First-principles data

Y2TaPt9 in #123, Zr incorporated on the Y sublattice (Zr_Y), substitution level 1/4 | r2SCAN | D(E) averaged from about 0.4 eV below to about 0.4 eV above E_F: 0.228 states/eV per atom
zircon-type HfSiO4 | sX-LDA | calculated widest band gap in the vicinity of the Fermi level: 6.905 eV | calculated energy gap between occupied and unoccupied states: 6.905 eV [expt.: HfSiO4 (amorphous): band gap = 6.0 eV]
BaPt3 in #166, (10-10) slab, 7.9 Å thick | HSE12s | calculated E_g: 0.00 eV
Hf2Zr2S5Te3 in #6, 2D sheet, 3-layer stack | LDA (remark: doubtful) | work function φ: 5.33 eV
In2AlGa3P4As2 in C2 | PBEsol | H_V (empirical estimate): 6.025 GPa | polycrystalline longitudinal elastic wave velocity v_l: 5.298 km/s | transverse elastic wave velocity in the polycrystal: 2.972 km/s | elastic Debye temperature θ_D: 348.0 K
TiTa2Nb2 in #12, (100) slab, 13.4 Å thick | r2SCAN | D(E) averaged from about 0.2 eV below to about 0.2 eV above E_F: 1.259 states/eV per atom
BaGa2Si2 in #63, (110) slab, 11.9 Å thick | BEEF-vdW (remark: doubtful: it includes the strain energy of another functional's geometry) | surface energy: 0.82 J m-2
Cr3Ge in #223, Co incorporated on the Ge sublattice (Co_Ge), substitution level 1/8 | LDA | D(E) averaged from about 0.4 eV below to about 0.4 eV above E_F: 0.824 states/eV per atom
Ti2Rh in #139, Ga incorporated on the Rh sublattice (Ga_Rh), substitution level 1/9 | PET-MAD-S 1.6 (machine-learned potential) | ΔE_sub: 1.26 eV
Ti2TaNi2Al5 in #127, (101) slab, 3.6 Å thick | PBEsol+DMFT | maximum dynamically screened moment of a d shell in the paramagnetic state: 0.287 μB | max. instantaneous d moment: 1.660 μB
NbW3Se5Te3 in #1, Cl incorporated on the Se sublattice (Cl_Se) (site 5 of 5), substitution level 1/10 | r2SCAN+rVV10 | a: 3.414 angstrom | unit-cell edge length b: 5.919 angstrom | length of lattice vector c: 13.90 angstrom | average of the 3 shortest interatomic distances from the doping site: 2.527 angstrom | volume change per atom: -0.665 %
In6AlP2As5 in #8, neutral In-site vacancy (V_In) (site 3 of 6), supercell size: 42 atoms, reference: pure elements | r2SCAN (remark: doubtful) | ΔE_f: 3.90 eV
Pd3CuSe6 in #146, Ni incorporated on the Pd sublattice (Ni_Pd) (site 1 of 3), substitution level 1/12 | r2SCAN | a: 6.412 angstrom | length of lattice vector c: 16.70 angstrom | average of the 6 shortest interatomic distances from the doping site: 2.437 angstrom | volume change per atom: -1.012 %
MgZn3SSe3 in Cm, Au substituting for Mg, 1 in 4 | PBEsol | ΔE_sub: 3.49 eV
InGa3N2Sb2 in #5, Cd incorporated on the In sublattice (Cd_In), substitution level 1/4 | r2SCAN | ΔE_sub: 0.62 eV
Ca2Cu4Si3P in #99, As incorporated on the P sublattice (As_P), substitution level 1/4 | PBEsol | D(E) averaged from about 0.4 eV below to about 0.4 eV above E_F: 0.264 states/eV per atom
BaSbAs in #11, (010) slab, 4.3 Å thick | r2SCAN+SOC | work function φ: 3.85 eV
LaPtGe2 in #63 | PBEsol | cell volume per atom: 20.7 Å³/atom
Cs2PbF6 in #164 | HSEsol | calculated E_g: 5.89 eV
Sc4Pd2AuGa in #166, (10-10) slab, 6.7 Å thick | r2SCAN+SOC | D(E) averaged from about 0.2 eV below to about 0.2 eV above E_F: 0.621 states/eV per atom
TiNbCo5Al in #25, neutral Nb on the Ti site (Nb_Ti), simulation box of 32 atoms | N12 | D(E) averaged from about 0.4 eV below to about 0.4 eV above E_F: 0.793 states/eV per atom
Hg2Zn3SeTe4 in #160, (11-20) slab, 6.5 Å thick | HSE06 | surface energy: 0.22 J m-2
Au3Sn2Sb, thin (110)-oriented layer, ≈13-Å-thick layer, indices in the ordered crystal's lattice basis | PBEsol (remark: doubtful) | D(E) averaged from about 0.2 eV below to about 0.2 eV above E_F: 0.425 states/eV per atom
Sn2Ge3SiN8 in R3m, neutral Sn-on-Ge antisite, 28-atom cell, from the pure elements | PBEsol | ΔE_f: 0.85 eV